DFT results

formula & space group & theory & remark & result \\
\hline
Ir4BeGa3 & P4/mmm & r2SCAN & - & elongation ratio of the Wulff shape 1; flatness of the equilibrium crystal shape 1; fraction of the Wulff shape covered by the predominant {hkl} family 66 %; area-weighted mean surface energy from the Wulff construction 1.684 J m-2; energy of formation of a 5 nm nanocrystal -0.318 eV per atom; sphericity of the equilibrium crystal shape 0.92 \\
Fe6Ge2B & P-62m & r2SCAN & - & elongation ratio of the Wulff shape 1.09; flatness of the equilibrium crystal shape 1; fraction of the Wulff shape covered by the predominant {hkl} family 44 %; area-weighted mean surface energy from the Wulff construction 1.71 J m-2; energy of formation of a 5 nm nanocrystal 0.050 eV per atom; sphericity of the equilibrium crystal shape 0.95 \\
Au7Ga2 & P-62m & r2SCAN & with most of the surface rearranged & elongation ratio of the Wulff shape 1; flatness of the equilibrium crystal shape 1.037; area-weighted mean surface energy from the Wulff construction 0.79 J m-2; energy of formation of a 5 nm nanocrystal 0.026 eV per atom; sphericity of the equilibrium crystal shape 0.98 \\
orthorhombic bismuth chromite & - & r2SCAN+U & - & elongation ratio of the Wulff shape 1.03; flatness of the equilibrium crystal shape 1.02; fraction of the Wulff shape covered by the predominant {hkl} family 23 %; area-weighted mean surface energy from the Wulff construction 1.22 J m-2; energy of formation of a 5 nm nanocrystal -1.742 eV per atom; sphericity of the equilibrium crystal shape 0.953 \\
Hf4Bi3Te & Pmmn & r2SCAN+rVV10 & - & elongation ratio of the Wulff shape 1; flatness of the equilibrium crystal shape 3.24; fraction of the Wulff shape covered by the predominant {hkl} family 55 %; area-weighted mean surface energy from the Wulff construction 0.51 J m-2; energy of formation of a 5 nm nanocrystal -0.285 eV per atom; sphericity of the equilibrium crystal shape 0.73 \\
Hf2Pb & I4/mcm & r2SCAN & - & elongation ratio of the Wulff shape 1; flatness of the equilibrium crystal shape 1.32; fraction of the Wulff shape covered by the predominant {hkl} family 32 %; area-weighted mean surface energy from the Wulff construction 1.208 J m-2; energy of formation of a 5 nm nanocrystal 0.186 eV per atom; sphericity of the equilibrium crystal shape 0.95 \\
Gd2BiN & P4/nmm & r2SCAN & - & elongation ratio of the Wulff shape 1; flatness of the equilibrium crystal shape 2.08; fraction of the Wulff shape covered by the predominant {hkl} family 52 %; area-weighted mean surface energy from the Wulff construction 0.62 J m-2; energy of formation of a 5 nm nanocrystal -1.288 eV per atom; sphericity of the equilibrium crystal shape 0.80 \\
Ba3P6O6N8 & P-3 & r2SCAN+rVV10 & - & elongation ratio of the Wulff shape 1.11; flatness of the equilibrium crystal shape 1; fraction of the Wulff shape covered by the predominant {hkl} family 47 %; area-weighted mean surface energy from the Wulff construction 1.04 J m-2; energy of formation of a 5 nm nanocrystal -1.749 eV per atom; sphericity of the equilibrium crystal shape 0.90 \\
Ni2CrS4 & Imma & r2SCAN & with most of the surface rearranged & elongation ratio of the Wulff shape 1.022; flatness of the equilibrium crystal shape 1.1; fraction of the Wulff shape covered by the predominant {hkl} family 45 %; area-weighted mean surface energy from the Wulff construction 0.75 J m-2; energy of formation of a 5 nm nanocrystal -0.573 eV per atom; sphericity of the equilibrium crystal shape 0.91 \\
sodium hexafluorochromate(III) & P2_1/c & r2SCAN+U & - & elongation ratio of the Wulff shape 1; flatness of the equilibrium crystal shape 1.023; fraction of the Wulff shape covered by the predominant {hkl} family 23 %; area-weighted mean surface energy from the Wulff construction 0.57 J m-2; energy of formation of a 5 nm nanocrystal -3.029 eV per atom; sphericity of the equilibrium crystal shape 0.94 \\
Hg3Se2S & Cc & r2SCAN+rVV10 & - & elongation ratio of the Wulff shape 1.01; flatness of the equilibrium crystal shape 1.049; fraction of the Wulff shape covered by the predominant {hkl} family 30 %; area-weighted mean surface energy from the Wulff construction 0.33 J m-2; energy of formation of a 5 nm nanocrystal -0.143 eV per atom; sphericity of the equilibrium crystal shape 0.92 \\
Hg4TeSe3 & Pmn21 & r2SCAN+rVV10 & - & elongation ratio of the Wulff shape 1.45; flatness of the equilibrium crystal shape 1.02; area-weighted mean surface energy from the Wulff construction 0.28 J m-2; energy of formation of a 5 nm nanocrystal -0.135 eV per atom; sphericity of the equilibrium crystal shape 0.93 \\
α-gadolinium molybdate & - & r2SCAN+U & - & elongation ratio of the Wulff shape 1.33; flatness of the equilibrium crystal shape 1.13; fraction of the Wulff shape covered by the predominant {hkl} family 36 %; area-weighted mean surface energy from the Wulff construction 0.56 J m-2; energy of formation of a 5 nm nanocrystal -2.541 eV per atom; sphericity of the equilibrium crystal shape 0.91 \\
Sr2ZnMoO6 & I4/m & r2SCAN & - & elongation ratio of the Wulff shape 1.034; flatness of the equilibrium crystal shape 1; fraction of the Wulff shape covered by the predominant {hkl} family 26 %; area-weighted mean surface energy from the Wulff construction 1.02 J m-2; energy of formation of a 5 nm nanocrystal -2.494 eV per atom; sphericity of the equilibrium crystal shape 0.96 \\
Eu5Rh2 & C2/c & r2SCAN+rVV10 & - & elongation ratio of the Wulff shape 1.1; flatness of the equilibrium crystal shape 1.02; fraction of the Wulff shape covered by the predominant {hkl} family 19 %; area-weighted mean surface energy from the Wulff construction 0.836 J m-2; energy of formation of a 5 nm nanocrystal -0.181 eV per atom; sphericity of the equilibrium crystal shape 0.95 \\
SrAg4Ga2 & Cmmm & r2SCAN+rVV10 & - & elongation ratio of the Wulff shape 1; flatness of the equilibrium crystal shape 1.06; fraction of the Wulff shape covered by the predominant {hkl} family 26 %; area-weighted mean surface energy from the Wulff construction 1.084 J m-2; energy of formation of a 5 nm nanocrystal -0.063 eV per atom; sphericity of the equilibrium crystal shape 0.97 \\
Sb4Te3 & R-3m & r2SCAN+D4 & - & elongation ratio of the Wulff shape 1; flatness of the equilibrium crystal shape 2.85; fraction of the Wulff shape covered by the predominant {hkl} family 56 %; area-weighted mean surface energy from the Wulff construction 0.26 J m-2; energy of formation of a 5 nm nanocrystal -0.007 eV per atom; sphericity of the equilibrium crystal shape 0.76 \\
KNdTe4 & P4/nbm & r2SCAN+rVV10 & with most of the surface rearranged & elongation ratio of the Wulff shape 1; flatness of the equilibrium crystal shape 1.263; fraction of the Wulff shape covered by the predominant {hkl} family 27 %; area-weighted mean surface energy from the Wulff construction 0.46 J m-2; energy of formation of a 5 nm nanocrystal -1.011 eV per atom; sphericity of the equilibrium crystal shape 0.94 \\
Y10C3Sb4 & I4/mmm & r2SCAN & - & elongation ratio of the Wulff shape 1; flatness of the equilibrium crystal shape 1.45; fraction of the Wulff shape covered by the predominant {hkl} family 41 %; area-weighted mean surface energy from the Wulff construction 0.747 J m-2; energy of formation of a 5 nm nanocrystal -0.699 eV per atom; sphericity of the equilibrium crystal shape 0.84 \\
Sc6Se2S3 & C2/m & r2SCAN+rVV10 & - & elongation ratio of the Wulff shape 1.01; flatness of the equilibrium crystal shape 1; area-weighted mean surface energy from the Wulff construction 0.792 J m-2; energy of formation of a 5 nm nanocrystal -1.687 eV per atom \\
CaMgPd & Pnma & r2SCAN & - & elongation ratio of the Wulff shape 1.03; flatness of the equilibrium crystal shape 1.026; fraction of the Wulff shape covered by the predominant {hkl} family 32 %; area-weighted mean surface energy from the Wulff construction 0.85 J m-2; energy of formation of a 5 nm nanocrystal -0.456 eV per atom; sphericity of the equilibrium crystal shape 0.95 \\
Hf7SiO16 & P1 & r2SCAN+rVV10 & - & elongation ratio of the Wulff shape 1.08; flatness of the equilibrium crystal shape 1.03; fraction of the Wulff shape covered by the predominant {hkl} family 20 %; sphericity of the equilibrium crystal shape 0.915 \\
olivine-type magnesium thioaluminate & - & r2SCAN+rVV10 & - & elongation ratio of the Wulff shape 1.13; flatness of the equilibrium crystal shape 1.12; fraction of the Wulff shape covered by the predominant {hkl} family 27 %; area-weighted mean surface energy from the Wulff construction 0.76 J m-2; energy of formation of a 5 nm nanocrystal -1.306 eV per atom; sphericity of the equilibrium crystal shape 0.94 \\
Rb3GaSe3 & C2/m & r2SCAN+rVV10 & - & elongation ratio of the Wulff shape 1.14; flatness of the equilibrium crystal shape 1.27; fraction of the Wulff shape covered by the predominant {hkl} family 37 %; area-weighted mean surface energy from the Wulff construction 0.30 J m-2; energy of formation of a 5 nm nanocrystal -1.180 eV per atom; sphericity of the equilibrium crystal shape 0.919 \\
PbGe3 & P-4m2 & r2SCAN+rVV10 & with most of the surface rearranged & elongation ratio of the Wulff shape 1; flatness of the equilibrium crystal shape 1.06; fraction of the Wulff shape covered by the predominant {hkl} family 52 %; area-weighted mean surface energy from the Wulff construction 0.72 J m-2; energy of formation of a 5 nm nanocrystal 0.340 eV per atom; sphericity of the equilibrium crystal shape 0.95 \\
β-magnesium pyrophosphate & - & r2SCAN & - & elongation ratio of the Wulff shape 1.49; flatness of the equilibrium crystal shape 1.36; fraction of the Wulff shape covered by the predominant {hkl} family 65 %; area-weighted mean surface energy from the Wulff construction 0.71 J m-2; energy of formation of a 5 nm nanocrystal -2.708 eV per atom; sphericity of the equilibrium crystal shape 0.826 \\
indium monosulfide & I4/mmm & r2SCAN+rVV10 & - & elongation ratio of the Wulff shape 1.75; flatness of the equilibrium crystal shape 1; fraction of the Wulff shape covered by the predominant {hkl} family 41 %; area-weighted mean surface energy from the Wulff construction 0.494 J m-2; energy of formation of a 5 nm nanocrystal -0.594 eV per atom; sphericity of the equilibrium crystal shape 0.91 \\
Sc3InO6 & R-3 & r2SCAN+rVV10 & - & elongation ratio of the Wulff shape 1.03; flatness of the equilibrium crystal shape 1; fraction of the Wulff shape covered by the predominant {hkl} family 30 %; area-weighted mean surface energy from the Wulff construction 1.58 J m-2; energy of formation of a 5 nm nanocrystal -3.199 eV per atom; sphericity of the equilibrium crystal shape 0.931 \\
Fe3Co3Si2 & R3m & r2SCAN & - & elongation ratio of the Wulff shape 1.003; flatness of the equilibrium crystal shape 1; area-weighted mean surface energy from the Wulff construction 2.50 J m-2; energy of formation of a 5 nm nanocrystal -0.168 eV per atom; sphericity of the equilibrium crystal shape 0.94 \\
Bi3SiO7 & P6_3 & r2SCAN & with most of the surface rearranged & elongation ratio of the Wulff shape 1.48; flatness of the equilibrium crystal shape 1; fraction of the Wulff shape covered by the predominant {hkl} family 56 %; area-weighted mean surface energy from the Wulff construction 0.361 J m-2; energy of formation of a 5 nm nanocrystal -1.607 eV per atom; sphericity of the equilibrium crystal shape 0.92 \\
TaNb3Te8 & P-6m2 & r2SCAN+rVV10 & - & elongation ratio of the Wulff shape 1; flatness of the equilibrium crystal shape 3.43 \\
CaMoO3 & Pnma & r2SCAN & - & elongation ratio of the Wulff shape 1; flatness of the equilibrium crystal shape 1.05; fraction of the Wulff shape covered by the predominant {hkl} family 23 %; area-weighted mean surface energy from the Wulff construction 1.40 J m-2; energy of formation of a 5 nm nanocrystal -2.484 eV per atom; sphericity of the equilibrium crystal shape 0.96 \\